Computed values

- trigonal Ga3Al3As2PSb3 in P31m: r²SCAN+D3(BJ) (remark: doubtful: it includes the strain energy of another functional's geometry) energy of mixing from GaAlAsSb and GaAlPSb in the P3m1 structure -1.261 meV/atom